Calculated properties

[CHGNet 0.3.0+D3(BJ) (machine-learned potential)] Zn2Si2PSb2As (#5), +4.5% biaxial strain parallel to (001) (remark: doubtful: it relaxed to a cell whose proportions differ from the given one's by over 8%): volume = 23.3 Å³ per atom